{"compound": "InGaZnO₄ in the amorphous state", "system": "O atom (neighbours Ga at 1.85 Å (which has 4 O), Ga at 1.96 Å (5 O), In at 2.16 Å (5 O)), defect-free, quenched sample 1", "method": "r2SCAN ΔSCF", "remark": "not checked against measurements; a learned potential made the glass", "O 1s core-level shift (CLS) from the mean O binding energy in the pristine film [eV]": 0.50}
{"compound": "monoclinic HfO2(001) between TiN(111) electrodes", "system": "O atom (bonded to 2 Hf at 1.99 to 2.00 Å and 1 Ti at 2.04 Å; 2.1 Å into the monoclinic HfO2(001) from the electrode's outer plane) in a stack", "method": "r2SCAN ΔSCF", "remark": "atoms' shifts narrowly missed their lab check; one small model of the interface; the shift's zero is unsure by a few tenths of an eV", "O 1s binding energy shift relative to the average in monoclinic HfO₂(001) at 3 to 5.5 Å from the metal [eV]": -0.50}
{"compound": "amorphous HfO2 on monolayer WSe2", "system": "O atom (bonded to 1 H at 0.97 Å and 1 Hf at 1.92 Å with an angle of 131°; 1.2 Å into the amorphous HfO2 from the interface) in a stack", "method": "r2SCAN ΔSCF on HSE06+D3(BJ) geometries", "remark": "atoms' shifts narrowly missed their lab check; one small model of the interface", "ΔBE(O 1s) vs. the amorphous HfO₂ interior mean [eV]": -0.13}
{"compound": "a-HfO₂/a-SiO₂ capacitor with TiN(001) top and bottom electrodes and an extra 1.7 O atoms per nm²", "system": "O atom (bonded to 3 Hf at 2.07 to 2.19 Å; 4.3 Å into the amorphous HfO2 from the electrode's outer plane) in a stack", "method": "PBEsol ΔSCF on r2SCAN geometries", "remark": "atoms' shifts narrowly missed their lab check; one small model of the interface; the shift's zero is unsure by a few tenths of an eV", "ΔBE(O 1s) vs. the mean in amorphous HfO₂ at 3–5.5 Å from the metal [eV]": 0.06, "O 1s core-level shift in the initial-state approximation with respect to the mean line in the amorphous HfO₂ between 3 and 5.5 Å from the metal [eV]": 0.06, "total minus initial-state O 1s core-level shift (both relative to the mean line in amorphous HfO₂ at 3 to 5.5 Å from the metal) [eV]": 0.00}
{"compound": "a-InZnO (In:Zn = 1:5)", "system": "O atom (of a hydroxyl; neighbours Zn at 2.00 Å (which has 3 O), Zn at 2.03 Å (4 O), Zn at 2.08 Å (5 O); H at 1.008 Å; 1.01 Å from the defect) at interstitial H (charge -1; as a hydroxyl; nearest metals Zn at 2.3 Å, Zn at 2.3 Å, Zn at 2.6 Å, Zn at 2.7 Å and Zn at 2.9 Å)", "method": "HSE06 ΔSCF on r2SCAN geometries", "remark": "a learned potential made the glass; it may ionize in a larger cell; metals trap two of the electrons, and in HSE06 such forms are almost never as stable as charge +1; without the cell's charged background, about 0.2 eV higher per unit of positive charge", "O 1s core-level shift (CLS) from the mean O binding energy in the pristine film [eV]": 0.58}
{"compound": "amorphous In-Ga oxide (In:Ga = 1:1)", "system": "O atom (neighbours Ga at 1.85 Å (which has 6 O), Ga at 1.96 Å (5 O), In at 2.01 Å (5 O); 2.88 Å from the defect) at an O vacancy holding one H (charge -1; as H on metal; the missing O was bonded to 1 In and 2 Ga; nearest metals Ga at 1.9 Å, Ga at 2.1 Å, In at 2.2 Å, In at 3.5 Å and Ga at 3.7 Å)", "method": "r2SCAN ΔSCF", "remark": "not checked against measurements; a learned potential made the glass; metals trap two of the electrons, and in HSE06 such forms are almost never as stable as charge +1; without the cell's charged background, about 0.2 eV higher per unit of positive charge", "O 1s core-level shift (CLS) from the mean O binding energy in the pristine film [eV]": -0.36}
{"compound": "m-ZrO₂", "system": "Sn(Zr), charge -2, atom: O with 2 Zr at 1.99 to 2.10 Å and 1 Sn at 2.17 Å, 2.2 Å from the defect", "method": "PBEsol ΔSCF on r2SCAN geometries", "remark": "such values missed their lab check", "O 1s XPS chemical shift vs. the equivalent site in the defect-free crystal [eV]": -0.67, "O 1s XPS chemical shift vs. the mean of all oxygen sites in the defect-free crystal [eV]": -0.89}
{"compound": "4H-SiC", "system": "B(C)-O(C) pair, 4H polytype, charge -1, on the C site with 4 Si at 1.89 Å, atom: O with 2 Si at 1.67 Å, part of the defect", "method": "PBEsol ΔSCF on r2SCAN geometries", "remark": "such values missed their lab check", "O 1s core-level binding energy shift relative to substitutional O on the C site in charge state +2 [eV]": -3.02}